Simulation summary

At the r²SCAN level, LaSF (No. 194) (300 K) shows a κ_lat of 4.1 W/mK, a κL (isotopically pure) of 4.1 W/mK, a κph with boundary scattering for 100 nm grains of 3.3 W/mK, a lattice thermal diffusivity of 2.1 mm²/s, a volumetric heat capacity at constant volume of 1.93 MJ/(m³ K) and a mode-heat-capacity-weighted average anharmonic linewidth as a percentage of frequency of 2.3.